Simulation summary

monoclinic Ga2O3, Sr_Ga, charge +1, spin 1, on the Ga site with 6 O at a mean 2.00 Å, about Cs symmetry, nucleus: Ga with 4 O at 1.82 to 1.87 Å, 2.9 Å from the atom with the most spin, mean of 2 alike; HSE06 hybrid DFT (remark: a lower, rearranged state exists; the isotropic part lacks core polarization); gallium-69 hyperfine parameter along the principal axis of weakest coupling: -17.6 MHz; intermediate-magnitude principal value of the ⁶⁹Ga hyperfine tensor: -18.1 MHz; ⁶⁹Ga principal hyperfine coupling constant (largest in magnitude): -19.0 MHz
GaN, P_N–Ca_Ga pair, charge 0, spin 1/2, about C3v symmetry, nucleus: Ga with 4 N at 1.91 to 2.01 Å, 5.11 Å from the atom with the most spin, mean of 3 alike; HSE06 hybrid DFT (remark: the isotropic part lacks core polarization); gallium-69 hyperfine parameter along the principal axis of weakest coupling: -2.79 MHz; intermediate-magnitude principal value of the ⁶⁹Ga hyperfine tensor: -4.97 MHz; ⁶⁹Ga principal hyperfine coupling constant (largest in magnitude): -5.07 MHz